First-principles data

Within r2SCAN meta-GGA, Sr2Mn3As2O2 [I-4m2] (using the Ba2Mn3As2O2 cell parameters) is found to have a theoretical band gap of 0.00 eV.